Computed values

EAM (force field) gives rhombohedral Cu6Au [R-3m] (uniaxial [0001] strain of -1.5%, laterally clamped) a strain energy of 2.232 meV/atom and a uniaxial stress (+ tensile, − compressive) of -3.754 GPa.

LDA predicts that alpha-SnO [P4/nmm] (+1.6% biaxial strain in the (001) plane) has a strain energy of 4.868 meV/atom and an average of the two in-plane principal stresses (tension taken as positive) of 2.907 GPa.

GFN1-xTB (tight binding) predicts that orthorhombic ordered Ge0.8Si0.2 [Imma] (ε_biax = +3% in the (001) plane, all other strains zero) has a strain energy of 19.80 meV/atom and an average of the two in-plane principal stresses (tension taken as positive) of 4.045 GPa.

PBE+D3(BJ) predicts that SiS2-type beryllium bromide (under uniaxial strain of -1.5% in the [001] direction) has a strain energy of 0.956 meV/atom and a uniaxial stress (+ tensile, − compressive) of -0.707 GPa.

PET-MAD-S 1.6 (machine-learned potential) gives MgCdTe2 [P3m1] (-0.75% biaxial strain in the (0001) plane) a strain energy of 0.824 meV/atom and an average of the two in-plane principal stresses (tension taken as positive) of -0.500 GPa.

PET-MAD-S 1.6 (machine-learned potential) predicts that orthorhombic ordered Zr0.5Ti0.5O2 [Cmmm] ((001) plane strained biaxially by -1%) has a strain energy of 2.717 meV/atom and an average of the two in-plane principal stresses (tension taken as positive) of -3.791 GPa.

GGA-PBEsol gives Fe2Co3Ga [P4/mmm] (+3% biaxial strain in the (100) plane, other dimensions held) (remark: doubtful) a strain energy of 24.97 meV/atom.

GGA-PBEsol gives rhombohedral ordered AlAs0.5P0.5 [R3m] ((11-20) plane strained biaxially by +0.5%) a strain energy of 0.509 meV/atom and an average of the two in-plane principal stresses (tension taken as positive) of 0.798 GPa.